Computed values

- In<sub>7</sub>P<sub>3</sub>As<sub>4</sub> (space group R3, no. 146), Sn incorporated on the As sublattice (Sn<sub>As</sub>) (site 2 of 2), 1 in 8: DFT (LDA) calculated gap between filled and empty levels 0.000 eV
- Hg<sub>4</sub>Zn<sub>3</sub>Se<sub>2</sub>Te<sub>5</sub> (space group Cm, no. 8), In incorporated on the Hg sublattice (In<sub>Hg</sub>) (site 3 of 4), 1 in 12: DFT-r2SCAN substitution energy -0.2 eV
- Sc<sub>3</sub>CuAl<sub>2</sub>(101) surface (space group P4/mmm, no. 123), 12.3 Å film: DFT-r2SCAN mean distance to the nearest neighbour 2.767 Å, distance between the film's outermost nuclei 11.29 Å, shortest distance between two atoms 2.613 Å
- HfTiV<sub>2</sub>Se<sub>8</sub>, neutral Se-site vacancy (v<sub>Se</sub>) (next to 2 Hf and 1 V) in a sheet, 36-atom cell: BEEF-vdW density of states within about 0.4 eV of the Fermi level 0.460 states/eV per atom, spin polarisation near the Fermi level 44.03 %, largest spin moment on one atom 1.332 μB
- WPd<sub>3</sub> (space group Pmmn, no. 59): DFT-PBEsol bulk modulus 258 GPa
- ZrIrNiAl (space group F-43m, no. 216): DFT-PBEsol bulk modulus 195 GPa
- Sc<sub>3</sub>AsTe<sub>3</sub> (space group P2<sub>1</sub>/m, no. 11): DFT-HSE06 calculated band gap 0.0 eV
- SrMg<sub>2</sub>Ti<sub>2</sub>O<sub>7</sub> (space group Cm, no. 8): rigid-ion Morse (force field) volume 12 Å³ per atom
- Nb<sub>2</sub>W<sub>8</sub>Mo (space group C2/m, no. 12): r²SCAN+SOC density of states within about 0.4 eV of the Fermi level 0.379 states/eV per atom
- Rb<sub>2</sub>MgMnF<sub>6</sub> (space group P4/mmm, no. 123): DFT-r2SCAN (remark: not the ground state) lattice constant a 5.858 Å, lattice constant c 4.151 Å
- WMo<sub>4</sub>Rh<sub>5</sub> (space group P4/mmm, no. 123): WC density of states within about 0.4 eV of the Fermi level 0.648 states/eV per atom
- HfZrMo, (100) thin film, about 8 Å thick: HISS calculated band gap 0.0 eV
- MnFe<sub>2</sub>PdNi<sub>2</sub>, (110) thin film, about 7 Å thick (on the ordered crystal's own axes), with Pt for the outermost Mn: DFT-r2SCAN density of states within about 0.2 eV of the Fermi level 0.789 states/eV per atom, spin polarisation near the Fermi level -67.48 %, largest spin moment on one atom 3.737 μB
- Mo8CP3 (space group P422): PET-OMat-S (machine-learned potential) bulk modulus 237 GPa
- Ni2AuSn4 (space group R-3m), (10-11) surface, 10.9 Å film: DFT-PBEsol work function 4.4 eV
- Mo<sub>2</sub>Mn<sub>3</sub>Fe (space group R-3m, no. 166): DFT-r2SCAN (remark: doubtful: the average over energy may be far from the value at the Fermi level itself, and can even change the other way) density of states within about 0.4 eV of the Fermi level 0.995 states/eV per atom